First-principles data

Formula; System; Method; Remark; Result
fcc-Cu(111)/bcc-W(110) (4 ML)/fcc-Cu(111) junction; bottom-to-top order, 9:7:9 commensurate interface supercell (surface cells per layer), max. strain 1.7%, layer-to-layer twist of close-packed rows 7°, then 7°, top electrode twinned with respect to the bottom one; r2SCAN; an idealized interface; "net Bader charge per area of the lower Cu -2.2 e/nm²; net Bader charge per area of the W 4.3 e/nm²; net Bader charge per area of the upper Cu -2.2 e/nm²"
Cu(111) (fcc)/TiSi(010) (FeB-type) contact; bottom-up, matched 12:2 in-plane cells, ≤ 0.7% lattice strain, aligned close-packed directions; r2SCAN; an idealized interface; "net Bader charge per area of the lower Cu -2.7 e/nm²; net Bader charge per area of the upper TiSi 2.7 e/nm²"
fcc Cu(111) / Os2Al3-type Os2Al3(110) junction; sequence from the lowest layer up, 12:2 near-coincidence of surface cells, strains within 2.3%, 12° rotation between one crystal's close-packed rows and the next's; r2SCAN; an idealized interface; "net Bader charge per area of the lower Cu -2.5 e/nm²; net Bader charge per area of the upper Os2Al3 2.5 e/nm²"
the fcc Cu(111) / 15 atomic planes of N-terminated rock-salt TiN(111) / fcc Cu(111) junction; listed from the bottom up, matched at 13:9:13 surface cells, strained by up to 1%, each crystal's close-packed rows turned from the last one's by 14° then 14°, the two leads aligned; r2SCAN; an idealized interface; "net Bader charge per area of the lower Cu 4.4 e/nm²; net Bader charge per area of the TiN -8.9 e/nm²; net Bader charge per area of the upper Cu 4.4 e/nm²"
fcc Cu(111) / 7 atomic planes of N-terminated WC-type TaN(0001) / fcc Cu(111) junction; bottom-to-top order, 4:3:4 commensurate interface supercell (surface cells per layer), max. strain 0.4%, layer-to-layer twist of close-packed rows 30°, then 30°, top electrode twinned with respect to the bottom one; r2SCAN; an idealized interface; "net Bader charge per area of the lower Cu 5.6 e/nm²; net Bader charge per area of the TaN -11.2 e/nm²; net Bader charge per area of the upper Cu 5.6 e/nm²"
the fcc Cu(111) / C49 ZrSi2(001) junction; listed from the bottom up, matched at 19:4 surface cells, strained by up to 2.4%, each crystal's close-packed rows turned from the last one's by 1°; r2SCAN; an idealized interface; "net Bader charge per area of the lower Cu -1.8 e/nm²; net Bader charge per area of the upper ZrSi2 1.8 e/nm²"